Formula; Symmetry; Functional; Remark; ΔEf [eV atom⁻¹]; experiment
Ta6GeSi; Pm-3; DFT-LDA; doubtful: it includes the strain energy of another functional's geometry; -0.23; -
Pb2ZrTiO6; P4/mmm; GGA-PBE; -; -2.32; -
NbTiAlC; P3m1; PET-OMAD-S (machine-learned potential); -; -0.68; -
MnRuPtNi9; P4mm; GGA-PBEsol; -; 0.00; -
TlSe-type thallium indium telluride; -; DFT-LDA; -; -0.30; -
Hf2ZrTi2N5; R-3m; GGA-PBE; -; -1.72; -
C14 Laves phase TiFe2; -; SCAN; doubtful: it includes the strain energy of another functional's geometry; -0.28; formation enthalpy = -87.4 kJ/mol
NiBSi9C9; P3m1; GGA-PBE; -; 0.02; -